Calculated properties

We ran DFT-LDA on Sr2Ir (Fm-3m) (remark: without LO-TO splitting) and found that its highest optical phonon frequency at Γ is 139 1/cm. We ran DFT (PBEsol) on Rh$_2$CuSi (P4/mmm) and found that its lowest optical phonon frequency at Γ (imaginary shown as negative) is 109.9 1/cm, its phonon-limited basal-plane resistivity at 300 K is 7.126 μΩ cm, its phonon resistivity ρ$_{ph}$ parallel to c at T = 300 K is 10.05 μΩ cm, its λ$_{ep}$ is 0.172 and its electron mean free path at 300 K is 18.12 nm. When CaZrHf$_2$O$_7$ (C2) (+1% (001) biaxial strain) is calculated with HSE06 hybrid DFT, the a is 6.884 Å, the unit cell dimension b is 9.361 Å, the unit-cell parameter c is 5.416 Å, the crystallographic density D$_x$ is 5.800 g/cc, the mean nearest-neighbour distance is 2.004 Å and the minimum first-shell distance around O is 1.950 Å. We ran DFT-LDA on Mg$_2$SrS$_3$ (P$\bar{3}$m1) and found that its directionally averaged hole effective mass (harmonic mean) is 0.446 mₑ. We ran HISS on RuRhPt$_4$Al$_6$ (I4/mmm) and found that its theoretical band gap E$_g$ is 0.0 eV. We ran DD-r2SCANH on SrMg$_2$P$_2$O$_8$ (R$\bar{3}$) and found that its theoretical band gap E$_g$ is 9.7 eV. We ran DFT (PBEsol) on TiIrAgGa (F$\bar{4}$3m) (at the lattice parameters of TiIrCuGa) and found that its average DOS within approximately ±0.2 eV of the Fermi level is 0.809 states/eV per atom, its mean Fermi velocity ⟨v$_F$⟩ is 2.920 10⁵ m/s, its direction-averaged Drude plasma frequency is 3.957 eV and its (ρλ)_avg over directions is 10.41 10⁻¹⁶ Ω m². We ran HSE06 hybrid DFT on BSi2P (I-42d) and found that its theoretical band gap E$_g$ is 1.0 eV.